Simulation summary

LAK gives MgScNO (space group Pbcm) (pressure: 4.5 GPa) a CBM effective mass of 0.69 m0. HSE06+D3(BJ) predicts that C₃₂H₂₆P₂O₄ (space group P1̄) has a CBM effective mass of 2.18 m0.